DFT results

At the r2SCAN level, N on C's site next to interstitial O in 4H-SiC in P63mc (4H polytype, charge +1, on the C site with 4 Si at 1.88 to 1.90 Å) (remark: such values missed their lab check; the frozen core may make Si's shifts 10 to 20% too large) shows an initial-state Si 2p binding-energy shift from the perfect crystal (one atom 1.3 Å from the defect's centre) of 1.16 eV, an initial-state Si 2p binding-energy shift from the perfect crystal (one atom 1.8 Å from the defect's centre) of 1.35 eV, an initial-state Si 2p binding-energy shift from the perfect crystal (mean over 2 atoms 2.6 Å from the defect's centre) of 0.86 eV, an initial-state Si 2p binding-energy shift from the perfect crystal (mean over 2 atoms 3.1 Å from the defect's centre) of 0.15 eV and an initial-state Si 2p binding-energy shift from the perfect crystal (one atom 3.9 Å from the defect's centre) of 0.23 eV.
At the r2SCAN level, the hydrogen-boron pair (H(i)–B(Ga)) in zinc-blende GaAs in F-43m (most stable geometry for each charge state) shows a transition level above valence band (+1/0) of 0.15 eV, a pressure coefficient of the transition level's height above the valence band (+1/0) of 11 meV/GPa and a pressure coefficient of the transition level's depth below the conduction band (+1/0) of 100 meV/GPa.
At the r2SCAN+rVV10 level, monoclinic ZrO2 (P21/c) alloyed with Sn at 6.25% of the metal sites (fully relaxed, single Zr30Sn2O64 SQS) shows a density of 5.922 g/cm³ and an effective polar phonon frequency of 348 cm-1.
At the HSE06 level, a Si DB with three Si nearest neighbours near the interface of Si(001)/SiO2/HfO2:La (depth 0.7 Å in the Si, lower (001) face against SiO2, interface 4) (remark: one site in one model; this method failed its lab check) shows a transition level above valence band of Si (+1/0) of 0.14 eV, a transition level below conduction band of Si (+1/0) of 0.98 eV, a transition level above valence band of amorphous HfO2 (+1/0) of 2.89 eV, a transition level below conduction band of amorphous HfO2 (+1/0) of 2.66 eV, a transition level above valence band of amorphous SiO2 (+1/0) of 3.84 eV and a transition level below conduction band of amorphous SiO2 (+1/0) of 3.63 eV.
At the ωB97M-V//r2SCAN+rVV10 level, HfCl4 on F-functionalized α-cristobalite SiO2(101) (4.9 F per nm²) (0.61 intact molecules per nm²) (remark: not checked against measurements) shows an adsorption energy (negative if bound) of -0.47 eV.
According to a collision-limit estimate on CCSD(T)//PBE0-D3(BJ), the gas-phase reaction YCl2(SH) → YCl2 + SH (remark: not checked against measurements) has a log10 of an upper bound on the high-pressure rate constant in s⁻¹ (200 °C) of -25.9, a log10 of an upper bound on the high-pressure rate constant in s⁻¹ (300 °C) of -18.4 and a log10 of an upper bound on the high-pressure rate constant in s⁻¹ (400 °C) of -13.1.
At the harmonic transition-state theory on RPBE//rev-vdW-DF2 level, the elementary step Mo(N(CH3)2)(NH)* → Mo(NH)* + N(CH3)2* over β-Mo2N(001) with mixed Mo/N termination (remark: the program warned about an electronic state) shows a log10 of the backward rate constant in s⁻¹ (300 °C, per site at unit coverages) of 6.8.
At the transition-state theory on optB88-vdW//r2SCAN+rVV10 level, the reaction SiMe2(tBu)(NMe2) → C8H20NSi* + H* (by C-H scission; SiMe2(tBu)(NMe2) = (tert-butyl)(dimethylamino)dimethylsilane) on clean Ru(0001) surface (1.01 nm² slab cell, gas phase at 10 Pa) (remark: r2SCAN+rVV10 missed its lab check on sticking probabilities) shows a Arrhenius activation energy of the reaction from the adsorbed state (250 °C) of 0.36 eV, a log10 of the rate constant of the reaction from the adsorbed state in s⁻¹ (250 °C) of 9.1, a log10 of the reverse rate constant in s⁻¹ (250 °C) of 2.7 and a log10 of the reaction probability per collision (250 °C) of -1.1.
At the PBEsol on r2SCAN geometries level, Ge_Al at the (110) APB in RhAl intermetallic in Pm-3m (R = 1/2[1-11], after in-plane sliding away from the ideal structure) (remark: not checked against measurements) shows a segregation energy (on the site nearest the fault plane, negative if bound) of -0.893 eV.
At the B2GP-PLYP-D3(BJ)//ωB97X-D3(BJ) level, the gas-phase dissociative electron attachment e⁻ + OsOCl4 → OsCl4 + O⁻ (remark: not checked against measurements; a ground state's spin is unsure) shows a thermochemical threshold energy at 0 K of 3.78 eV.
According to HSE06, sodium interstitial migration in sinoite (Si2N2O) (path: the lowest for long-range travel along one line, charge +1) (remark: not checked against measurements) has a lowest principal value of the saddle's elastic dipole less the ground state's orientation average (positive if it expands the crystal) of 0.2 eV, a middle principal value of the saddle's elastic dipole less the ground state's orientation average (positive if it expands the crystal) of 0.4 eV and a highest principal value of the saddle's elastic dipole less the ground state's orientation average (positive if it expands the crystal) of 7.9 eV.
According to r2SCAN+rVV10 on rescaled PBEsol geometries, the open [11-2] step on the (111) surface of cobalt silicide CoSi2 (fluorite structure, unreconstructed, full Si-Co-Si trilayer termination, stoichiometric single-layer step on vicinal (375), terrace width 9.4 Å, second most stable edge in PBEsol at midpoint chemical potentials, lowest-coordinated edge atom 5-fold Si) (remark: this method missed its lab check) has a step formation energy per period of 1829 meV and a step formation energy per length of 281.4 meV/Å.